DFT results

When C8H12CdCl2N6O6 (P-1) is calculated with r2SCAN + spin-orbit coupling, the valence spin splitting is 0.00 meV, the valence spin splitting coefficient α is 0.00 eV Å, the conduction spin splitting is 0.00 meV and the conduction spin splitting coefficient α is 0.00 eV Å. When SrPtWO6 (P312) is calculated with r2SCAN + spin-orbit coupling, the valence spin splitting is 410 meV and the conduction spin splitting is 140 meV. We ran r2SCAN + spin-orbit coupling on Cs3TlIn2Br6 (C2/m) and found that its valence spin splitting is 0.00 meV, its valence spin splitting coefficient α is 0.00 eV Å, its conduction spin splitting is 0.00 meV and its conduction spin splitting coefficient α is 0.00 eV Å. When aluminum trifluoride (Im3̄) is calculated with r2SCAN + spin-orbit coupling, the valence spin splitting is 0.00 meV, the valence spin splitting coefficient α is 0.00 eV Å, the conduction spin splitting is 0.00 meV and the conduction spin splitting coefficient α is 0.00 eV Å. When C₁₁H₁₁F₅O₃S (P1̄) is calculated with r2SCAN + spin-orbit coupling, the valence spin splitting is 0.00 meV, the valence spin splitting coefficient α is 0.00 eV Å, the conduction spin splitting is 0.00 meV and the conduction spin splitting coefficient α is 0.00 eV Å. When ordered RbI₀.₁₂₅Br₀.₅Cl₀.₃₇₅ (R3̄m) is calculated with r2SCAN + spin-orbit coupling, the valence spin splitting is 0.00 meV, the valence spin splitting coefficient α is 0.00 eV Å, the conduction spin splitting is 0.00 meV and the conduction spin splitting coefficient α is 0.00 eV Å. When GeF₃ (Fm3̄m) is calculated with r2SCAN + spin-orbit coupling, the valence spin splitting is 0.00 meV, the valence spin splitting coefficient α is 0.00 eV Å, the conduction spin splitting is 0.00 meV and the conduction spin splitting coefficient α is 0.00 eV Å. We ran r2SCAN + spin-orbit coupling on C₁₆H₁₆F₃NO₄ (P1̄) and found that its valence spin splitting is 0.00 meV, its valence spin splitting coefficient α is 0.00 eV Å, its conduction spin splitting is 0.00 meV and its conduction spin splitting coefficient α is 0.00 eV Å.